BEEF-vdW on rescaled rev-vdW-DF2 geometries predicts that subsurface interstitial O under the Nb(110) surface (1.6 O atoms/nm², most stable site up to 2.15 Å deep) (remark: the same calculation in rev-vdW-DF2 missed its lab check on pure metals) has a ΔE$_{abs}$ of O vs. gas-phase H$_{2}$O − H$_{2}$ (negative = exothermic) of -0.77 eV and an energy relative to the O adatom of 1.61 eV.